[PBEsol on HSE06 bands + SOC] AlInO3 (R3m), +1.2% (0001) biaxial strain: electron mobility at 300 K (mean over directions) = 305.5 cm²/(V s), electron mobility at 300 K (in the strained plane, on average) = 324.2 cm²/(V s), electron mobility at 300 K (normal to the strained plane) = 268.0 cm²/(V s)
[GGA-PBEsol] Mg2Si (Fm-3m), -0.8% uniaxial strain along [111]: bulk modulus = 57 GPa; vs expt.: unstrained Mg2Si (Fm-3m): bulk modulus = 55 GPa (Voigt average from measured stiffnesses)